DFT results

Formula  Symmetry  System  Theory  Net magnetic moment [μB/atom]
NiO3Sn  R-3  uniaxial strain ∥ [11-20]: -0.75%  DFT-PBEsol  0.4
W2Ti3C5  P-6m2  -  DFT-PBEsol  0.0